Computed values

LiMgBN2 (#119); PBEsol; wavenumber of the lowest-lying optical phonon at the Brillouin zone centre (negative if imaginary) 248.3 cm⁻¹; lattice thermal conductivity at 300 K, averaged over x, y and z 30.97 W m⁻¹ K⁻¹; κ_lat ⊥ c at 300 K 35.33 W m⁻¹ K⁻¹; lattice thermal conductivity κL along c at 300 K 22.27 W m⁻¹ K⁻¹; mean κ_lat of the monoisotopic crystal at T = 300 K 31.83 W m⁻¹ K⁻¹
intermetallic NbAu2 (#191), external pressure of 12 GPa; HSE06; wavenumber of the lowest-lying optical phonon at the Brillouin zone centre (negative if imaginary) 57.47 cm⁻¹
intermetallic CoPd5 (#189), +0.75% biaxial strain parallel to (10-10); MEAM (force field); wavenumber of the lowest-lying optical phonon at the Brillouin zone centre (negative if imaginary) 108.5 cm⁻¹
yttrium telluride Y2Te3 (#167); PBEsol; wavenumber of the lowest-lying optical phonon at the Brillouin zone centre (negative if imaginary) 36.88 cm⁻¹; lattice thermal conductivity at 300 K, averaged over x, y and z 1.880 W m⁻¹ K⁻¹; κ_lat ⊥ c at 300 K 1.439 W m⁻¹ K⁻¹; lattice thermal conductivity κL along c at 300 K 2.762 W m⁻¹ K⁻¹; mean κ_lat of the monoisotopic crystal at T = 300 K 1.890 W m⁻¹ K⁻¹
intermetallic ScCdPt2In2 (#115); r2SCAN; wavenumber of the lowest-lying optical phonon at the Brillouin zone centre (negative if imaginary) 75.90 cm⁻¹
intermetallic Pd2CuSn (#139); r2SCAN; wavenumber of the lowest-lying optical phonon at the Brillouin zone centre (negative if imaginary) 91.85 cm⁻¹
intermetallic TaRh2 (#63); SevenNet-l3i5 (machine-learned potential); wavenumber of the lowest-lying optical phonon at the Brillouin zone centre (negative if imaginary) 43.63 cm⁻¹
MgGeSb2O8 (#12); r2SCAN; wavenumber of the lowest-lying optical phonon at the Brillouin zone centre (negative if imaginary) 108.6 cm⁻¹; one-third of the trace of the high-frequency dielectric tensor 3.793; long-wavelength refractive index n∞ averaged over polarisation directions 1.948
magnesium lanthanum tin oxide MgLa2SnO6 (#148); r2SCAN; wavenumber of the lowest-lying optical phonon at the Brillouin zone centre (negative if imaginary) -29.37 cm⁻¹; one-third of the trace of the high-frequency dielectric tensor 4.280; long-wavelength refractive index n∞ averaged over polarisation directions 2.069; birefringence Δn (ne − no) -0.076
lithium copper silicide LiCu2Si (#225); PBEsol; wavenumber of the lowest-lying optical phonon at the Brillouin zone centre (negative if imaginary) 141.4 cm⁻¹; electron-phonon coupling constant λ 0.269; electron mean free path λ (300 K) 18.96 nm
CsKBrI (#160); r2SCAN; wavenumber of the lowest-lying optical phonon at the Brillouin zone centre (negative if imaginary) 53.69 cm⁻¹; one-third of the trace of the high-frequency dielectric tensor 2.596; long-wavelength refractive index n∞ averaged over polarisation directions 1.611; birefringence Δn (ne − no) 0.006
intermetallic W2Cr3Fe (#38); PBEsol; wavenumber of the lowest-lying optical phonon at the Brillouin zone centre (negative if imaginary) 127.6 cm⁻¹